{"formula": "Cd2SeTe", "sg": "P3m1", "case": "(11-20) surface, 4.4 Å film", "xc": "DFT (PBEsol)", "E_surf [J/m2]": 0.23}
{"formula": "Rb2SbBr6", "sg": "Fm-3m", "case": "(111) surface, 6.1 Å film", "xc": "PET-MAD-S 1.6 (machine-learned potential)", "E_surf [J/m2]": 0.09}
{"formula": "rutile GeO2", "sg": "P4_2/mnm", "case": "(101) surface, 7.3 Å film", "xc": "DFT (PBEsol)", "E_surf [J/m2]": 1.74}
{"formula": "NaBiO2", "sg": "P2_1/m", "case": "(001) surface, 6.5 Å film", "xc": "SevenNet-0 (machine-learned potential)", "remark": "doubtful: the cells may differ in a second way, such as a distortion that only some of them made, so their differences needn't come from the stated change", "E_surf [J/m2]": -0.22}
{"formula": "IrCoGeSi", "sg": "P2_1", "case": "(100) surface, 13.8 Å film", "xc": "r2SCAN meta-GGA", "E_surf [J/m2]": 1.65}
{"formula": "CoNi2Si6", "sg": "I4/mmm", "case": "(100) surface, 3.8 Å film", "xc": "PET-OMat-S (machine-learned potential)", "E_surf [J/m2]": 1.35}
{"formula": "Si5C", "sg": "Imm2", "case": "(100) surface, 3.5 Å film", "xc": "MACE-MPA-0 (machine-learned potential)", "E_surf [J/m2]": 0.94}
{"formula": "NiPt", "sg": "R-3m", "case": "(10-10) surface, 5.4 Å film", "xc": "MEAM (force field)", "E_surf [J/m2]": 1.87}
{"formula": "hexagonal Na3Sb", "sg": "P63/mmc", "case": "(10-10) surface, 9.2 Å film", "xc": "MACE-MPA-0+D3(BJ) (machine-learned potential)", "E_surf [J/m2]": 0.81}
{"formula": "GeSe2", "sg": "I-42d", "case": "(110) surface, 10.7 Å film", "xc": "PET-OMat-S (machine-learned potential)", "E_surf [J/m2]": 0.39}
{"formula": "ilmenite-type MgSnO3", "case": "(0001) surface, 9.4 Å film", "xc": "PET-OMAD-S+D3(BJ) (machine-learned potential)", "E_surf [J/m2]": 1.37}
{"formula": "YVAs4", "sg": "Pmn2_1", "case": "(100) surface, 3.5 Å film", "xc": "PET-OMat-S (machine-learned potential)", "E_surf [J/m2]": 0.64}